* clean anatase TiO2(101), O atom (bonded to C, and to Ti of the surface) of intact adsorbed HCOOH, adsorbed at an areal density of 0.86/nm²: HSE06 ΔSCF on r2SCAN+rVV10 geometries (remark: not checked against measurements) core-level O 1s binding-energy shift (relative to O bonded to C in gaseous HCOOH) -0.55 eV